Calculated properties

| compound | space group | theory | magnetic moment [μB/atom] |
|---|---|---|---|
| Cs4NbInP4 | I222 | HSE06 hybrid DFT | 0.00 |